Simulation summary

Calculations on a surface Hf atom (bonded to 4 O and 2 F, and to N of the adsorbate; 1.0 Å below the adsorbate-free surface's top heavy atom) beside intact adsorbed NH3 on surface-fluorinated monoclinic HfO2(001) bearing 7.6 bridging fluorine atoms per square nanometer (coverage 0.95 per nm²) with r²SCAN+rVV10 (remark: one of several forms of this termination; the surface is metastable, as it has a lower form) yield a shortest Hf–O bond of 1.94 Å, a longest Hf–O bond length of 2.25 Å, a shortest Hf–F bond of 2.11 Å, a longest Hf–F bond length of 2.18 Å and a Hf(surface)-N(adsorbate) bond distance of 2.33 Å.